According to GGA-PBEsol, hexagonal La₃Pt₂NiIn₃ (101̄0) in P6̄2m (19.7 Å slab) has a surface energy of 1.24 J m-2.
At the optB88-vdW level, orthorhombic Pd₃Au₄ (010) in Immm (7.9 Å slab) shows a density of states within about 0.2 eV of the Fermi energy of 0.750 states/eV per atom.